Calculated properties

Formula	Space group	System	Theory	Remark	Substitution energy [eV]
GaMg2SbN4	#31	Co(Ga), on 1 of 4 sublattice sites	r²SCAN	-	2.4
SnLa2CaN	#10	S(N), on 1 of 6 sublattice sites	r²SCAN	doubtful	-0.3
Cd4OF6	#137	Cl(F) (site 1 of 2), on 1 of 24 sublattice sites	r²SCAN	-	2.7
AuTi3C	#221	B(C), on 1 of 8 sublattice sites	HSE06	-	1.4
Sc4AsSbBi2	P2/m	S substituting for Sb, 1 in 4	SevenNet-0 (machine-learned potential)	-	-2.3
Cu3AsS4	#31	Pb(Cu) (site 1 of 2), on 1 of 12 sublattice sites	optB88-vdW	doubtful: it includes the strain energy of another functional's geometry	0.2
HgZnS2	Pna21	As substituting for S (site 1 of 2), 1 in 16	optB88-vdW	doubtful: it includes the strain energy of another functional's geometry	2.4
SC16 gallium(III) arsenide	-	Se(As), on 1 of 16 sublattice sites	LDA	doubtful: it includes the strain energy of another functional's geometry	0.0
Y2CBr2	#166	As(C), on 1 of 7 sublattice sites	HSE06+D3(BJ)	doubtful: it includes the strain energy of another functional's geometry	-1.8
InPt2MgBa	#119	Ge(In), on 1 of 5 sublattice sites	PBEsol	-	-0.2
RhNb	#123	Sc(Nb), on 1 of 16 sublattice sites	PBEsol	doubtful	-0.5
ilmenite-type LiNbO3	R-3	Se substituting for Nb, 1 in 8	r2SCAN+D3(BJ)-ATM	doubtful: it includes the strain energy of another functional's geometry	8.9
ordered SnS1.2Se0.8	#8	Al(Sn) (next to 6 S), on 1 of 10 sublattice sites	LDA	-	-1.0
WMo4S4Se6	-	Br substituting for Se (site 1 of 6) in a sheet, 1 in 12	PBEsol	-	1.2
ordered Sn0.25Ge0.75	#166	Al(Sn), on 1 of 8 sublattice sites	BEEF-vdW	doubtful: it includes the strain energy of another functional's geometry	0.0
platinum ditelluride	#164	Co(Pt), on 1 of 9 sublattice sites	OFR2	doubtful: it includes the strain energy of another functional's geometry	0.4